DFT results

[HSE06@PBE] K3BiO3 (P213, no. 198): calculated widest gap in the density of states around E_F = 4.514 eV, calculated E_gap (HOMO-LUMO) = 4.514 eV
[PBE0] HfC (P63mc): calculated widest gap in the density of states around E_F = 2.235 eV, calculated E_gap (HOMO-LUMO) = 2.235 eV
[HSE06@PBE] ordered In0.5Al0.5P0.5As0.5 (R3m, no. 160), neutral antisite arsenic on the indium sublattice, 28-site supercell: calculated widest gap in the density of states around E_F = 0.983 eV, calculated E_gap (HOMO-LUMO) = 0.983 eV
[PBE+D3] ordered AlP0.6Sb0.4 (I-4m2, no. 119), zinc atom occupying an aluminum lattice site (site 2 of 3), 20% Zn-doped: calculated widest gap in the density of states around E_F = 0.315 eV, calculated E_gap (HOMO-LUMO) = 0.000 eV
[LDA] ordered Sn0.5Si0.5O2 (Cmmm, no. 65), neutral missing tin atom, 24-site supercell (remark: doubtful: the moment doesn't fit the electron count, so bands are partly filled on this k-mesh): calculated widest gap in the density of states around E_F = 1.774 eV, calculated E_gap (HOMO-LUMO) = 0.000 eV
[HSE] Zn2VAsO7 (Cm, no. 8): calculated widest gap in the density of states around E_F = 4.170 eV, calculated E_gap (HOMO-LUMO) = 4.170 eV
[PBE0] Cd3Hg3SSe5 (P3m1, no. 156), neutral sulfur self-interstitial, 36-site supercell (remark: doubtful): calculated widest gap in the density of states around E_F = 0.756 eV, calculated E_gap (HOMO-LUMO) = 0.756 eV
[PBE0@PBE] ordered Ga0.6Al0.4P (Cm, no. 8): calculated widest gap in the density of states around E_F = 2.827 eV, calculated E_gap (HOMO-LUMO) = 2.827 eV